* Y2GaTe (R-3m, #166): GGA-PBEsol elastic stiffness coefficient c13 51.67 GPa, elastic stiffness coefficient c33 105.4 GPa, elastic stiffness coefficient c44 57.06 GPa, Poisson's ratio (Voigt–Reuss–Hill average) 0.297, longitudinal sound velocity v_l (polycrystalline) 4.223 km s⁻¹, shear sound speed (polycrystalline) 2.270 km s⁻¹
* Co2Ge3O8 (C2/m), (100) surface, 4.8 Å film: GGA-PBEsol net magnetic moment μ 0.46 μ_B/atom